First-principles data

We ran PBEsol on YAl3O6 [No. 146] (in the unit cell of InAl3O6) and found that its mean distance to the nearest neighbour is 1.895 Å and its mean distance from the Y site to its 6 nearest neighbours is 2.283 Å.
We ran rev-vdW-DF2 on Hf2TaSe6 [No. 164] (strained +4.5% in shear between [11-20] and [1-100]) and found that its mean distance to the nearest neighbour is 2.636 Å, its shortest distance from Ta to its first shell of neighbours is 2.623 Å and its longest distance from Ta to its first shell of neighbours is 2.652 Å.
When a 2D form of TaTeSe (in the unit cell of MoTeSe) is calculated with r2SCAN, the mean distance to the nearest neighbour is 2.627 Å, the height between the outermost atoms is 3.942 Å and the mean distance from the Ta site to its 6 nearest neighbours is 2.676 Å.
When ordered W0.75Mo0.25Se2 [No. 44] (under biaxial strain of +1% in the (001) plane, other dimensions fixed) is calculated with PBE+D3(BJ), the mean distance to the nearest neighbour is 2.534 Å, the shortest distance from W to its first shell of neighbours is 2.530 Å and the longest distance from W to its first shell of neighbours is 2.542 Å.
When W2MoO9 [No. 164] (under biaxial strain of +3.6% in the (0001) plane, other dimensions fixed) is calculated with PBE, the mean distance to the nearest neighbour is 1.959 Å, the shortest distance from W to its first shell of neighbours is 1.961 Å and the longest distance from W to its first shell of neighbours is 1.962 Å.
We ran PBE on LiPb2O6I [No. 225] (under biaxial strain of +3% in the (111) plane, other dimensions fixed) and found that its mean distance to the nearest neighbour is 2.106 Å, its shortest distance from O to its first shell of neighbours is 1.914 Å and its longest distance from O to its first shell of neighbours is 2.209 Å.
We ran PBEsol on a sheet of MoSSe and found that its mean distance to the nearest neighbour is 2.435 Å, its height between the outermost atoms is 3.225 Å, its lattice constant a is 3.203 Å and its mean distance from the Mo site to its 6 nearest neighbours is 2.454 Å.
When Ga2AlN3 [No. 9] (under biaxial strain of -3% in the (001) plane, other dimensions fixed) is calculated with PBE, the mean distance to the nearest neighbour is 1.882 Å, the shortest distance from Al to its first shell of neighbours is 1.858 Å and the longest distance from Al to its first shell of neighbours is 1.884 Å.
When a sheet of Hf2V2S3Se5 (on the lattice of Hf2Sn2S3Se5) is calculated with PBEsol, the mean distance to the nearest neighbour is 2.485 Å, the height between the outermost atoms is 3.044 Å and the mean distance from the V site to its 6 nearest neighbours is 2.531 Å.
When Mg3PdAu8 [No. 115] (in the unit cell of Mg3PdCu8) is calculated with PBEsol, the mean distance to the nearest neighbour is 2.541 Å and the mean distance from the Au site to its first shell of neighbours is 2.558 Å.
When WC-type NbN (under biaxial strain of -4.5% in the (0001) plane, other dimensions fixed) is calculated with r2SCAN, the mean distance to the nearest neighbour is 2.172 Å, the shortest distance from N to its first shell of neighbours is 2.172 Å and the longest distance from N to its first shell of neighbours is 2.172 Å.
When Sn2Si3C5 [R3m] (+3% biaxial strain in the (10-10) plane, other dimensions held) is calculated with PBEsol, the mean distance to the nearest neighbour is 1.961 Å, the shortest distance from Si to its first shell of neighbours is 1.887 Å and the longest distance from Si to its first shell of neighbours is 2.033 Å.
We ran rVV10 on SnCdSSe [No. 26] (in the unit cell of SnGeSSe) and found that its mean distance to the nearest neighbour is 2.734 Å and its mean distance from the Cd site to its 3 nearest neighbours is 2.721 Å.
We ran r2SCAN on InBr3 [No. 176] (in the unit cell of LaBr3) and found that its mean distance to the nearest neighbour is 3.011 Å and its mean distance from the In site to its 9 nearest neighbours is 3.109 Å.
We ran PBE on Pb2SbBr [No. 123] (in the unit cell of Pb2SbCl) and found that its mean distance to the nearest neighbour is 3.129 Å and its mean distance from the Br site to its 6 nearest neighbours is 3.192 Å.
We ran r2SCAN on CaPbSn2O6 [No. 25] (in the unit cell of CaPbZr2O6) and found that its mean distance to the nearest neighbour is 2.144 Å and its mean distance from the Sn site to its 6 nearest neighbours is 2.098 Å.